Computed values

CsPu$_2$O$_6$ (No. 2); r2SCAN+U; net magnetic moment: 0.56 μB/atom